DFT results

When the dissociation of NiCl2(NH3) into NiCl(NH3) and Cl in the gas phase is calculated with ωB97M-V//ωB97X-D3(BJ) (remark: not checked against measurements), the bond dissociation energy at 0 K is 3.23 eV.
We ran CCSD(T)//ωB97X-D3(BJ) on the dissociation of WOI2 into WI2 and O in the gas phase (remark: not checked against measurements; some of this molecule's thresholds have a large triples correction) and found that its bond dissociation energy at 0 K is 7.68 eV.
When the dissociation of AlH(NH2)2 into Al(NH2)2 and H in the gas phase is calculated with CCSD(T)//ωB97X-D3(BJ) (remark: not checked against measurements), the bond dissociation energy at 0 K is 3.73 eV.
When the dissociation of CF3CH2CH3 into CF3CH2CH2 and H in the gas phase (parent molecule: 1,1,1-trifluoropropane) is calculated with ωB97M-V//ωB97X-D3(BJ) (remark: not checked against measurements), the bond dissociation energy at 0 K is 4.35 eV.
We ran B2GP-PLYP-D3(BJ)//ωB97X-D3(BJ) on the dissociation of WOBr2 into WOBr and Br in the gas phase (remark: not checked against measurements; a ground state's spin is unsure) and found that its bond dissociation energy at 0 K is 4.16 eV.
When the dissociation of TaO(OH)2 into Ta(OH)2 and O in the gas phase is calculated with B2GP-PLYP-D3(BJ)//ωB97X-D3(BJ) (remark: not checked against measurements; a ground state's spin is unsure; spin-contaminated), the bond dissociation energy at 0 K is 7.98 eV.
We ran r2SCAN-D4//ωB97X-D3(BJ) on the gas-phase dissociation CoCp2 → CoCp + Cp (remark: not checked against measurements; a ground state's spin is unsure) and found that its bond dissociation energy at 0 K is 3.98 eV.
When the dissociation of BFCl into BF and Cl in the gas phase is calculated with PBE0-D3(BJ)//ωB97X-D3(BJ) (remark: not checked against measurements), the bond dissociation energy at 0 K is 3.16 eV.
When the gas-phase dissociation CoCp(PH3) → Co(PH3) + Cp is calculated with PBE0-D3(BJ)//ωB97X-D3(BJ) (remark: not checked against measurements; a ground state's spin is unsure), the bond dissociation energy at 0 K is 3.79 eV.
When the gas-phase dissociation TiCl3(OPh) → TiCl2(OPh) + Cl is calculated with ωB97M-V//ωB97X-D3(BJ) (remark: not checked against measurements), the bond dissociation energy at 0 K is 3.75 eV.
When the gas-phase dissociation NbCl4(NCO) → NbCl4 + NCO is calculated with PBE0-D3(BJ)//ωB97X-D3(BJ) (remark: not checked against measurements), the bond dissociation energy at 0 K is 3.17 eV.
When the gas-phase dissociation GaMe(OH) → Ga(OH) + CH3 is calculated with r2SCAN-D4//ωB97X-D3(BJ) (remark: not checked against measurements), the bond dissociation energy at 0 K is 0.92 eV.